Simulation summary

- rutile titania (P4₂/mnm), Fe_Ti center, total spin moment of 3 μB in the +1 charge state and 4 μB in the 0 charge state: r2SCAN (remark: one charge is never the lowest (negative U); the spin is unsure; depends on the cell's size; from an extrapolated curve; such values missed their lab check) E(q = +1, Req of q = 0) − E(q = +1, Req of q = +1) 0.84 eV, dimensionless Huang–Rhys coupling constant S for the defect relaxing in charge state +1 from its charge 0 geometry 21
- Si/Ni(100) (ferromagnetic), silicon coverage of 1.8 nm⁻², most stable position: r²SCAN+rVV10 on rescaled rev-vdW-DF2 geometries (remark: the same calculation in rev-vdW-DF2 missed its lab check on pure metals) Si adsorption energy relative to bulk Si, negative when exothermic -1.24 eV
- non-crystalline In-Ga oxide of metal composition In:Ga = 2:1, In atom (bonded to 6 O at 2.09 to 2.31 Å), melt-quench model no. 5, without defects: LAK on r²SCAN geometries (remark: such values missed their lab check, which had only other elements; a learned potential made the glass) indium-115 quadrupolar coupling C_Q 157 MHz
- non-crystalline In-Zn oxide of metal composition In:Zn = 5:1, O atom (bonded to 3 In; to 4 In without the defect; 3.08 Å from the defect) at interstitial H (charge -1; as H on metal; nearest metals In at 1.8 Å, In at 2.3 Å, In at 2.4 Å, In at 3.6 Å and In at 3.7 Å): HSE06 on r²SCAN geometries (remark: such values missed their lab check; a learned potential made the glass; usually not the lowest form at this charge; includes a lasting rearrangement of the glass) ¹⁷O quadrupolar coupling constant C_Q 4.35 MHz
- substitutional Si on an Hf site near the amorphous HfO₂/amorphous InGa₃Zn₂O₈ interface, 0.8 Å into the amorphous HfO2 from interface 2, at a site bonded to 6 O, Fermi level at the VBM of amorphous InGa3Zn2O8, against Si and hcp Hf: HSE06 (remark: one site in one model; a hybrid's energy for a metal is a doubtful reference; not checked against measurements) defect formation energy E_f for q = 0 3.04 eV
- clean InSb(110) surface, reaction Ga(CH3)3(g) → Ga(CH3)2* + CH3* (dissociative adsorption; Ga(CH3)2 goes to the Sb atom and CH3 to the In atom) at two bonded surface atoms (bare In and bare Sb), 1.80 nm² surface cell: HSE06-D3(BJ)//r²SCAN+rVV10 (remark: not checked against measurements) adsorption energy before reaction, E(adsorbed) − E(separated) -0.81 eV, product energy referenced to the separated reactants -1.16 eV
- the aqueous equilibrium [Ca(C4H4O6)(H2O)5] + H2O ⇌ [Ca(C4H4O6)(OH)(H2O)5]⁻ + H⁺, ligand, in any protonation state: L-tartrate: ωB97M-V/SMD//B3LYP-D4 with 12 explicit outer waters (remark: this method missed its lab check; the method's mean absolute error on like measurements is 1.6 log units) acid dissociation constant (pKa) at 25 °C 14.0, standard reaction Gibbs energy at 25 °C 79.9 kJ mol⁻¹
- bare Cu(111), C atom (bonded to 2 H, O and C; one of 3 alike) of intact adsorbed (3-aminopropyl)triethoxysilane, coverage 0.67 per nm²: RPBE ΔSCF on r²SCAN+rVV10 geometries (remark: its lab check passed, but had no case like this) binding energy of the C 1s photoemission line (zero at the Fermi level, calibrated using one measured line) 286.18 eV
- isolated Nb adatom at the A-type step (square microfacet) of Ru(0001): transition-state theory on r²SCAN+rVV10 with PBEsol's prefactor (remark: this method missed its lab check on barriers; the slab's magnetism may be an artefact) interlayer mass-transport rate per path, hopping mechanism, downward, at 25 °C 0.0012 s⁻¹, interlayer mass-transport rate per path, hopping mechanism, downward, at 100 °C 1.4 s⁻¹, interlayer mass-transport rate per path, hopping mechanism, downward, at 250 °C 4300 s⁻¹, interlayer mass-transport rate per path, hopping mechanism, downward, at 400 °C 380000 s⁻¹
- polar orthorhombic (Pca21) HfO2 with Ca on 6.25% of the cation sites and compensating vacancies on 3.12% of the O sites, (111) film at +2% biaxial strain, one quasi-random Hf30Ca2O62 cell, uniform polarization reversal with oxygen crossing the cation planes, through Pbcm: HSE06 on r²SCAN+rVV10 geometries (remark: not checked against measurements) barrier height for polarization switching 181.3 meV per formula unit
- monoclinic HfO2 (P21/c), Sr on Hf's site next to interstitial H, charge -1, atom: Sr with 7 O at 2.27 to 2.46 Å and 1 H at 2.76 Å, part of the defect: r²SCAN ΔSCF (remark: such values missed their lab check, which had only other elements) Sr 3d core-level binding energy shift relative to substitutional Sr on the Hf site in charge state -2 0.41 eV, initial-state contribution to the Sr 3d core-level shift relative to substitutional Sr on the Hf site in charge state -2 0.38 eV, core-hole screening contribution to the Sr 3d binding-energy shift with respect to substitutional Sr_Hf with charge -2 0.03 eV
- unpassivated TiN(100) surface, reaction SiHCl3 → SiHCl2* + Cl* (dissociative adsorption), 1.16 nm² surface cell: transition-state theory on RPBE//r²SCAN+rVV10 (remark: r2SCAN+rVV10 missed its lab check on barriers) log10(k/s⁻¹) from the adsorbed state at 100 °C 10.6, log10(k/s⁻¹) from the adsorbed state at 200 °C 11.2, log10(k/s⁻¹) from the adsorbed state at 300 °C 11.6